Within PBEsol, GaSbAs₂ (R3m) is found to have a D(E) averaged from about 0.2 eV below to about 0.2 eV above E_F of 0.214 states/eV per atom and a mean magnitude of the group velocity on the Fermi surface of 7.020 10⁵ m/s.
A sheet of ordered Zr₀.₅Ti₀.₅SSe was studied in r2SCAN, where its electron affinity equals 5.5 eV.
Li₂CdPb (F4̄3m) was studied in PBE+D3(BJ), where its E_form equals -0.3 eV atom⁻¹.
Within vdW-DF-cx, ordered Ga₀.₂Al₀.₈ (I4/mmm) (remark: doubtful: it includes the strain energy of another functional's geometry) is found to have an E_form of 0.0 eV atom⁻¹.